Compound, Symmetry, System, Theory, Remark, Result
MnC18N5H16O4, P-1, +1.5% uniaxial strain along [001], PBEsol+DMFT, -, largest long-lived d-shell local moment in the paramagnetic state 3.848 μB; largest instantaneous d-shell magnetic moment 3.942 μB
AlNiRu2, Fm-3m, -, DFT (PBEsol), -, lowest optical phonon frequency at Γ (imaginary shown as negative) 148.3 1/cm
MgHf4N5, I4/m, -0.75% uniaxial strain along [001], r2SCAN meta-GGA, -, volume per atom 11.2 Å^3/atom
Ge3LaMg4, P4/mmm, -, r2SCAN+SOC, -, ΔH_f -0.49 eV/atom
Ni2Pb2Sr, I4/mmm, -, r2SCAN meta-GGA, -, "volumetric mass density 8.901 g cm⁻³; mean NN distance 2.773 Å; a-axis lattice constant 4.572 Å; c lattice constant 11.06 Å; ⟨d_NN⟩ (Pb site, 4-fold coordination) 2.569 Å"
Sn2GeSe6, P-3m1, -, r2SCAN+rVV10, -, hole conductivity effective mass (directional harmonic mean) 1.098 m₀
TlSe-type InGaSe2, I4/mcm, started as I4cm, DFT-LDA, doubtful: it includes the strain energy of another functional's geometry, energy relative to the I4/mcm phase -42.92 meV atom⁻¹
Au2Mg2Sn2Sr, R-3m, -, PET-MAD-S 1.6 (machine-learned potential), -, G_VRH 25.26 GPa; E_VRH 65.25 GPa; C11 120.2 GPa; C12 38.50 GPa; C13 25.25 GPa; C33 71.12 GPa
CoFe4Ni3, P4/mmm, -, DFT (PBEsol), -, density of states within about 0.2 eV of the Fermi energy 0.876 states/eV per atom; spin polarization around the Fermi energy -29.66 %; maximum spin magnetic moment on a single atom 2.584 μB
C2Hf4N3V, I4mm, -, DFT (PBEsol), -, volume per atom 11.2 Å^3/atom
O6SSb2, Ccce, -, DFT (PBEsol), -, calculated energy gap 1.68 eV
Pt2S2Se4V, P-3m1, no spin, DFT-LDA, doubtful: it includes the strain energy of another functional's geometry, total energy referenced to the ferromagnetically initialised calculation 217.8 meV per V atom
C6Cl2FN3O6, C2, at 1.5 GPa, r2SCAN+D3(BJ)-ATM, -, calculated lowest direct bandgap 2.743 eV
AuCuNi8Sn2, P3m1, -, r2SCAN meta-GGA, doubtful: it includes the strain energy of another functional's geometry, ΔH_f -0.01 eV/atom
Ba8GeP8Sn3, P1, "-2.4% biaxial strain in the (001) plane, other dimensions held", DFT (PBEsol), -, electron band mass 0.42 m₀
Ti2SiAsTe2, P-4m2, -, PET-OMat-S (machine-learned potential), doubtful: it includes the strain energy of another functional's geometry, ΔH_f -0.63 eV/atom